| Crystal | Case | Functional | Remark | Result |
|---|---|---|---|---|
| a shorted capacitor of tetragonal (P4mm) KNbO3 (001) between SrO-ended SrMoO3(001) electrodes | 17 cation planes thick, ending in NbO2, cubic perovskite SrMoO3 strained to fit the film, abrupt single-domain model | HSE06 band edges on the r2SCAN+rVV10 line-up | this method missed its lab check; sensitive to the k-mesh; carriers spilled into the film in r2SCAN+rVV10, so barriers and fields reflect a pinned band edge, not the interface; rough, as the potential in the film isn't linear | Schottky barrier for electrons ΦBn (P away from the contact) -0.16 eV; conduction-band offset from the electrode Fermi level (P toward the interface) -0.15 eV; Φp (P pointing away from the interface) 3.04 eV; hole Schottky barrier height with polarization pointing toward the interface 3.04 eV |
| short-circuited Rh(111)/HfO2(001)/Rh(111) capacitor with a polar Pca2_1 film | 8 cation planes thick, fcc Rh strained to fit the film, abrupt single-domain model, polarization counted from cubic fluorite | TASK on r2SCAN+rVV10 geometries | the same calculation in HSE06 missed its lab check; the electrode is strained by up to 5.8% | Schottky barrier for electrons ΦBn (P away from the contact) 3.07 eV; conduction-band offset from the electrode Fermi level (P toward the interface) 3.54 eV; Φp (P pointing away from the interface) 2.81 eV; hole Schottky barrier height with polarization pointing toward the interface 2.34 eV |
| zero-bias (short-circuit) capacitor with Mo(110) contacts on both sides of a P21/c ZrO2(001) layer | 8 cation planes thick, clamped to the polar phase's lattice, twofold axis a along the polar phase's long axis, bcc Mo strained to fit the film, abrupt single-domain model | HSE06 band edges on the r2SCAN+rVV10 line-up | this method missed its lab check | ΦBn averaged over both interfaces 1.32 eV; mean VBO of the two electrode interfaces (EF − EV) 3.96 eV |
| P4mm BaTiO3(001) slab between two SrO-terminated SrRuO3(001) electrodes held at the same potential | 17 cation planes thick, ending in TiO2, at -2.2% biaxial strain, cubic perovskite SrRuO3 strained to fit the film, abrupt single-domain model | TASK on r2SCAN+rVV10 geometries | the same calculation in HSE06 missed its lab check; sensitive to spin; a band edge is near the Fermi level in r2SCAN+rVV10, so carriers may spill into the film | Schottky barrier for electrons ΦBn (P away from the contact) 1.61 eV; conduction-band offset from the electrode Fermi level (P toward the interface) 0.21 eV; Φp (P pointing away from the interface) 1.06 eV; hole Schottky barrier height with polarization pointing toward the interface 2.46 eV |